Calculations on ordered GaP0.4As0.4Sb0.2 in R3m with PBE0 yield a calculated Eg (direct) of 1.178 eV.